{"formula": "In2Ga5N2Sb5", "sg": "Cm, no. 8", "xc": "PBEsol", "volume per atom [Å3/atom]": 21.7}
{"formula": "Ca2HfSnO6", "sg": "P4/mmm, no. 123", "xc": "PBE", "calculated band-gap energy [eV]": 2.61}